| Formula | Symmetry | System | Theory | Result |
|---|---|---|---|---|
| RhNiAgIr3 | Amm2 | - | r2SCAN meta-GGA | DOS near E_F (about ±0.2 eV) 1.303 states/eV per atom |
| V2Au2Al3Ga | Fmmm | with the lattice vectors of Ti2Au2Al3Ga | r2SCAN meta-GGA | DOS near E_F (about ±0.2 eV) 0.457 states/eV per atom |
| Ti3Pd5 | P4/mmm | uniaxially strained by +2.4% along [100], zero transverse strain | DFT (PBEsol) | DOS near E_F (about ±0.2 eV) 0.679 states/eV per atom; elastic strain energy 4.915 meV per atom; tension-positive uniaxial stress 4.862 GPa |
| Au2AgIn | I4/mmm | - | HSE06 hybrid DFT | DOS near E_F (about ±0.2 eV) 0.235 states/eV per atom; average v_F 15.92 10⁵ m/s; Hill shear modulus 17.74 GPa; E_VRH 50.44 GPa; single-crystal elastic constant C11 135.6 GPa; single-crystal elastic constant C12 77.63 GPa |